First-principles data

amorphous In-Ga-Zn oxide (In:Ga:Zn = 1:2:1), O atom (bonded to 2 In and 1 Ga; 3.96 Å from the defect) at an O vacancy holding one H (charge -1; as H on metal; the missing O was bonded to 2 In and 1 Ga; nearest metals Ga at 1.6 Å, In at 1.9 Å, In at 2.3 Å, In at 3.2 Å and Zn at 3.3 Å) | HSE06 on r2SCAN geometries (remark: such values missed their lab check; a learned potential made the glass; metals trap two of the electrons, and in HSE06 such forms are almost never as stable as charge +1) | ¹⁷O NMR quadrupolar coupling parameter C_Q: 5.81 MHz
InGaZnO4 (amorphous, low density, 5.24 g/cm³), O atom (bonded to 2 In, 1 Ga and 1 Zn; 3.32 Å from the defect) at interstitial H (charge -1; as a hydroxyl; nearest metals Ga at 2.5 Å, In at 2.6 Å, In at 2.9 Å, Ga at 2.9 Å and In at 3.0 Å) | LAK on r2SCAN geometries (remark: such values missed their lab check; a learned potential made the glass; metals trap two of the electrons, and in HSE06 such forms are almost never as stable as charge +1; includes a lasting rearrangement of the glass) | ¹⁷O NMR quadrupolar coupling parameter C_Q: 2.13 MHz
amorphous In-Ga-Zn-O (In:Ga:Zn = 3:1:1), O atom (bonded to 4 In; 3.98 Å from the defect) at interstitial H (charge -1; as H on metal; nearest metals Ga at 1.7 Å, In at 1.8 Å, Zn at 2.7 Å, In at 3.2 Å and In at 3.3 Å) | LAK on r2SCAN geometries (remark: such values missed their lab check; a learned potential made the glass; usually not the lowest form at this charge; the sign means little, as η is near 1) | ¹⁷O NMR quadrupolar coupling parameter C_Q: 1.71 MHz
amorphous InZnO_x (In/Zn = 1/3), O atom (bonded to 1 In and 4 Zn; 3.04 Å from the defect) at an O vacancy (charge +2; the missing O was bonded to 1 In and 3 Zn; nearest metals Zn at 2.0 Å, Zn at 2.3 Å, In at 2.6 Å, Zn at 2.7 Å and Zn at 3.3 Å) | HSE06 on r2SCAN geometries (remark: such values missed their lab check; a learned potential made the glass) | ¹⁷O NMR quadrupolar coupling parameter C_Q: 1.16 MHz
amorphous In-Ga-Zn-O (In:Ga:Zn = 1:1:2), O atom (bonded to 1 Ga and 3 Zn; to 1 In, 1 Ga and 1 Zn without the defect; 2.18 Å from the defect) at an O vacancy (charge +2; the missing O was bonded to 2 Ga and 1 Zn; nearest metals Zn at 1.9 Å, Ga at 2.2 Å, Zn at 2.5 Å, Zn at 2.6 Å and Ga at 2.9 Å) | r²SCAN (remark: such values missed their lab check; a learned potential made the glass; includes a lasting rearrangement of the glass; the sign means little, as η is near 1) | ¹⁷O NMR quadrupolar coupling parameter C_Q: 3.36 MHz | EFG asymmetry parameter η: 0.91
amorphous InZnO_x (In/Zn = 2/1), O atom (bonded to 3 In and 1 Zn at 1.99 to 2.37 Å), defect-free, quenched sample 1 | HSE06 on r2SCAN geometries (remark: such values missed their lab check; a learned potential made the glass) | ¹⁷O NMR quadrupolar coupling parameter C_Q: -1.84 MHz
amorphous In-Ga-Zn-O (In:Ga:Zn = 1:3:2), O atom (neighbours Ga at 1.85 Å (which has 4 O), Ga at 1.88 Å (4 O), In at 2.12 Å (5 O); 3.12 Å from the defect) at an O vacancy (charge +2; the missing O was bonded to 1 In and 2 Ga; nearest metals Ga at 2.2 Å, In at 2.6 Å, Ga at 3.0 Å, Zn at 3.4 Å and In at 3.5 Å) | LAK on r2SCAN geometries (remark: such values missed their lab check; a learned potential made the glass; includes a lasting rearrangement of the glass) | ¹⁷O NMR quadrupolar coupling parameter C_Q: 3.73 MHz | EFG asymmetry parameter η: 0.16
am-Ga2O3, O atom (bonded to 3 Ga; 3.10 Å from the defect) at interstitial H (charge +1; as a hydroxyl; nearest metals Ga at 2.4 Å, Ga at 2.5 Å, Ga at 2.6 Å, Ga at 2.7 Å and Ga at 3.2 Å) | r²SCAN (remark: such values missed their lab check; a learned potential made the glass) | ¹⁷O NMR quadrupolar coupling parameter C_Q: 5.33 MHz | EFG asymmetry parameter η: 0.35
amorphous In-Ga-Zn-O (In:Ga:Zn = 2:2:1), O atom (bonded to 2 In and 1 Ga; 3.29 Å from the defect) at interstitial H (charge -1; as a hydroxyl; nearest metals Ga at 2.3 Å, In at 2.4 Å, In at 2.4 Å, Zn at 2.5 Å and Ga at 2.5 Å) | LAK on r2SCAN geometries (remark: such values missed their lab check; a learned potential made the glass; it may ionize in a larger cell; metals trap two of the electrons, and in HSE06 such forms are almost never as stable as charge +1) | ¹⁷O NMR quadrupolar coupling parameter C_Q: 5.68 MHz
amorphous GaZnO_x (Ga/Zn = 5/1), O atom (bonded to 3 Ga; 3.91 Å from the defect) at interstitial H (charge +1; as a hydroxyl; nearest metals Ga at 2.4 Å, Zn at 2.4 Å, Ga at 2.6 Å, Ga at 3.1 Å and Ga at 3.2 Å) | LAK on r2SCAN geometries (remark: such values missed their lab check; a learned potential made the glass) | ¹⁷O NMR quadrupolar coupling parameter C_Q: 5.53 MHz
amorphous In-Ga-Zn-O (In:Ga:Zn = 2:1:2), O atom (bonded to 2 In and 2 Ga at 1.95 to 2.31 Å), defect-free, quenched sample 1 | r²SCAN (remark: such values missed their lab check; a learned potential made the glass; the sign means little, as η is near 1) | ¹⁷O NMR quadrupolar coupling parameter C_Q: 1.82 MHz | EFG asymmetry parameter η: 0.94
amorphous InZnO_x (In/Zn = 1/1), O atom (bonded to 3 In and 1 Zn; 2.28 Å from the defect) at interstitial H (charge +1; as a hydroxyl; nearest metals Zn at 2.5 Å, In at 2.6 Å, In at 2.6 Å, Zn at 2.6 Å and Zn at 2.9 Å) | LAK on r2SCAN geometries (remark: such values missed their lab check; a learned potential made the glass; includes a lasting rearrangement of the glass) | ¹⁷O NMR quadrupolar coupling parameter C_Q: -1.84 MHz
amorphous In-Ga-Zn-O (In:Ga:Zn = 1:1:4), O atom (bonded to 1 In, 1 Ga and 1 Zn; 3.34 Å from the defect) at an O vacancy holding one H (charge -1; as H on metal; the missing O was bonded to 1 In and 2 Zn; nearest metals Zn at 1.9 Å, Zn at 1.9 Å, In at 2.5 Å, Zn at 3.0 Å and Ga at 3.1 Å) | HSE06 on r2SCAN geometries (remark: such values missed their lab check; a learned potential made the glass; metals trap two of the electrons, and in HSE06 such forms are almost never as stable as charge +1; includes a lasting rearrangement of the glass) | ¹⁷O NMR quadrupolar coupling parameter C_Q: 4.71 MHz
amorphous In-Ga-Zn-O (In:Ga:Zn = 3:1:2), O atom (bonded to 3 In and 1 Ga at 1.88 to 2.28 Å), defect-free, quenched sample 4 | r²SCAN (remark: such values missed their lab check; a learned potential made the glass) | ¹⁷O NMR quadrupolar coupling parameter C_Q: 3.57 MHz | EFG asymmetry parameter η: 0.25
am-In2O3, O atom (bonded to 4 In; 3.57 Å from the defect) at an O vacancy (charge +2; the missing O was bonded to 3 In; nearest metals In at 2.1 Å, In at 2.5 Å, In at 3.3 Å, In at 3.4 Å and In at 3.5 Å) | r²SCAN (remark: such values missed their lab check; a learned potential made the glass; includes a lasting rearrangement of the glass) | ¹⁷O NMR quadrupolar coupling parameter C_Q: 1.56 MHz | EFG asymmetry parameter η: 0.49
amorphous In-Ga-Zn-O (In:Ga:Zn = 5:1:3), O atom (bonded to 3 In; 3.06 Å from the defect) at interstitial H (charge -1; as H on metal; nearest metals Zn at 1.7 Å, In at 1.9 Å, In at 2.9 Å, Zn at 3.1 Å and In at 3.5 Å) | r²SCAN (remark: such values missed their lab check; a learned potential made the glass; usually not the lowest form at this charge; includes a lasting rearrangement of the glass) | ¹⁷O NMR quadrupolar coupling parameter C_Q: 6.12 MHz | EFG asymmetry parameter η: 0.42